Calculations on Cs3RbBr4 (Cmmm) (+1% uniaxial strain along [001]) with r²SCAN (remark: without LO-TO splitting) yield a highest zone-center phonon frequency of 87 cm-1.
Calculations on Al$_2$Sc$_3$N$_5$ (R$\bar{3}$m) with HSE (remark: without LO-TO splitting) yield a highest zone-center phonon frequency of 776 cm-1.
Calculations on Li$_3$Cs$_3$P$_2$ (R$\bar{3}$m) with WC (remark: without LO-TO splitting) yield a highest zone-center phonon frequency of 525 cm-1.
With r²SCAN, we obtain for SrGaAlS4 (P4/nbm) (remark: without LO-TO splitting) a highest zone-center phonon frequency of 488 cm-1.
With PET-OMAD-S (machine-learned potential), we obtain for Ir$_2$LaBaGe$_2$ (P4mm) (remark: without LO-TO splitting) a highest zone-center phonon frequency of 226 cm-1.
Calculations on ZnAgPdBa (R3m) with GGA-PBEsol (remark: without LO-TO splitting) yield a highest zone-center phonon frequency of 186 cm-1.
With HSE, we obtain for GaTa$_2$C (R3m) (remark: without LO-TO splitting) a highest zone-center phonon frequency of 687 cm-1.
Calculations on Ta2WO8 (Cm) (on the lattice of V2WO8) with r²SCAN (remark: without LO-TO splitting) yield a highest zone-center phonon frequency of 1132 cm-1.
With PET-MAD-S 1.6 (machine-learned potential), we obtain for AuRb$_2$H (R$\bar{3}$m) (remark: without LO-TO splitting) a highest zone-center phonon frequency of 530 cm-1.
With optB88-vdW, we obtain for KMg4Sb3 (R-3m) (remark: without LO-TO splitting) a highest zone-center phonon frequency of 299 cm-1.
Calculations on Zn$_2$Ni$_2$NbTi (P$\bar{3}$m1) (at 20 GPa) with HSE (remark: without LO-TO splitting) yield a highest zone-center phonon frequency of 355 cm-1.
Calculations on Au$_2$TiHf (P4mm) (-0.75% biaxial strain in the (001) plane) with r²SCAN (remark: without LO-TO splitting) yield a highest zone-center phonon frequency of 255 cm-1.
With MACE-MPA-0 (machine-learned potential), we obtain for VIr5 (Cmmm) (remark: without LO-TO splitting) a highest zone-center phonon frequency of 208 cm-1.
With GGA-PBEsol, we obtain for zinc tin trioxide (Amm2) (on the lattice of ZnGeO3) (remark: without LO-TO splitting) a highest zone-center phonon frequency of 829 cm-1.
Calculations on nickel diselenide (P$\bar{3}$m1) (-1.2% biaxial strain in the (0001) plane) with HSE06+D3(BJ) (remark: without LO-TO splitting) yield a highest zone-center phonon frequency of 308 cm-1.
Calculations on Sb$_2$AlP$_2$As (P$\bar{3}$m1) with PET-OMat-S (machine-learned potential) (remark: without LO-TO splitting) yield a highest zone-center phonon frequency of 258 cm-1.
With rVV10, we obtain for SnPb3F4Br4 (Cm) (-0.8% uniaxial strain along [010]) (remark: without LO-TO splitting) a highest zone-center phonon frequency of 337 cm-1.
Calculations on FePt2Ni (P4/mmm) (-0.75% uniaxial strain along [001]) with GGA-PBEsol (remark: without LO-TO splitting) yield a highest zone-center phonon frequency of 238 cm-1.
Calculations on Ga$_2$AlInTeSe$_3$ (Cm) (+0.8% biaxial strain in the (100) plane) with HSE06+D3(BJ) (remark: without LO-TO splitting) yield a highest zone-center phonon frequency of 387 cm-1.
Calculations on TiHfSe$_2$Te$_2$ (P3m1) with rVV10 (remark: without LO-TO splitting) yield a highest zone-center phonon frequency of 267 cm-1.
With r²SCAN, we obtain for Pt$_4$CrV (Pmmm) (remark: doubtful; without LO-TO splitting) a highest zone-center phonon frequency of 236 cm-1.
With PET-OMat-S (machine-learned potential), we obtain for D022 Ni$_3$V (+3.38% shear strain between [100] and [001]) (remark: without LO-TO splitting) a highest zone-center phonon frequency of 270 cm-1.
Calculations on HgMgTe$_2$ (Pmn2$_1$) (at 2 GPa) with GGA-PBEsol (remark: without LO-TO splitting) yield a highest zone-center phonon frequency of 277 cm-1.
Calculations on Cd$_3$LiCsO$_4$ (Cm) with HSE (remark: without LO-TO splitting) yield a highest zone-center phonon frequency of 518 cm-1.
With MACE-MPA-0 (machine-learned potential), we obtain for Hg$_3$MgS$_2$Se$_2$ (R3m) (remark: without LO-TO splitting) a highest zone-center phonon frequency of 220 cm-1.
Calculations on Al$_3$In$_2$P$_5$ (I$\bar{4}$m2) (at 3 GPa) with HSE (remark: without LO-TO splitting) yield a highest zone-center phonon frequency of 471 cm-1.
With SevenNet-l3i5 (machine-learned potential), we obtain for Al$_2$PAsO$_8$ (Cmmm) (remark: without LO-TO splitting) a highest zone-center phonon frequency of 826 cm-1.
With HSE, we obtain for Sc$_2$SiGe (Amm2) (+2.25% shear strain between [010] and [001]) (remark: without LO-TO splitting) a highest zone-center phonon frequency of 339 cm-1.
Calculations on NbVC$_2$ (P$\bar{6}$m2) with GGA-PBEsol (remark: without LO-TO splitting) yield a highest zone-center phonon frequency of 773 cm-1.
Calculations on CuCaTeF (P4/nmm) with HSE (remark: without LO-TO splitting) yield a highest zone-center phonon frequency of 281 cm-1.
Calculations on TiHf$_3$P$_4$ (P3m1) with HSE (remark: without LO-TO splitting) yield a highest zone-center phonon frequency of 402 cm-1.
With r²SCAN, we obtain for CuNb$_3$ (Pm$\bar{3}$n) (remark: without LO-TO splitting) a highest zone-center phonon frequency of 247 cm-1.